HSE06 on r2SCAN geometries predicts that an O atom (bonded to 1 In, 2 Ga and 1 Zn; 2.74 Å from the defect) at interstitial H (charge +1; as a hydroxyl; nearest metals Ga at 2.5 Å, Ga at 2.5 Å, In at 2.7 Å, In at 2.7 Å and In at 3.0 Å) in a-InGaZnO4 (cooling rate 3 K/ps) (remark: such values missed their lab check; a learned potential made the glass) has a ¹⁷O QCC (C_Q) of 1.58 MHz.